[DFT-r2SCAN] rubidium hexahydroxostannate (Rb2Sn(OH)6) (space group R-3): energy separation between the two highest valence bands = 0.00 eV
[DFT-r2SCAN] YbZnIn (space group P63/mmc): plasma energy ħω_p = 4.87 eV, square root of the mean-square Fermi velocity = 5.57 ×10⁵ m/s, λ × ρ0 = 12.2 ×10⁻¹⁶ Ω m², plasma frequency along the direction where it is lowest = 4.09 eV, plasma frequency along the direction where it is highest = 6.15 eV, best-axis ρλ = 8.34 ×10⁻¹⁶ Ω m²